Calculated properties

Calculations on the (100) surface of TaFeGe (Pnma) (ending in Ta over Fe) with r2SCAN yield a work function of 3.83 eV.
With r2SCAN, we obtain for a (101)-oriented surface of palladium zinc phosphide (Pd5ZnP) (P4/mmm, No. 123) (Pd-terminated, with Pd and ZnP beneath) a work function of 4.56 eV.
With r2SCAN+rVV10, we obtain for a (010)-oriented surface of intermetallic SrPdPtBi2 (P21/m, No. 11) (SrPdPtBi2-terminated, with SrPdPtBi2 beneath) a work function of 3.94 eV.
Calculations on the (001) surface of Sc2PtCuGa4 (Amm2) (ending in Pt over 2 Ga) with r2SCAN yield a work function of 4.54 eV.
With r2SCAN, we obtain for a (111)-oriented surface of zirconium rhodium boride (ZrRh3B) (Pm-3m, No. 221) (terminated by half a layer of B, with ZrRh3 beneath) a work function of 4.96 eV.
Calculations on a (110)-oriented surface of scandium vanadium iridium boride (Sc2VIr5B2) (P4/mbm, No. 127) (ScIr2-terminated, with B beneath) with r2SCAN yield a work function of 4.51 eV.
Calculations on a (100)-oriented surface of cobalt boride (Co2B) (Pnma, No. 62) (terminated by half a layer of Co, with Co beneath) with r2SCAN yield a work function of 4.42 eV.
With r2SCAN, we obtain for the (311) surface of AlCr5Se8 (F-43m) (ending in Se (out of 3 Se) over Se, Al, 2 Cr (out of 3 Cr) and Cr) a work function of 4.86 eV.
Calculations on a (001)-oriented surface of intermetallic SrAu2Ga2 (P4/nmm, No. 129) (Sr-terminated, with Au beneath) with r2SCAN yield a work function of 2.10 eV.
With r2SCAN, we obtain for a (0001)-oriented surface of C14 HfAl2 (terminated by 3 Al, with Hf beneath) a work function of 4.25 eV.
Calculations on a (001)-oriented surface of intermetallic ScNiRu (Imma, No. 74) (terminated by 2 Ni, with Sc beneath) with r2SCAN yield a work function of 4.15 eV.
With r2SCAN, we obtain for a (010)-oriented surface of holmium chromium boride (HoCrB4) (Pbam, No. 55) (terminated by 2 B, with Ho beneath) a work function of 4.30 eV.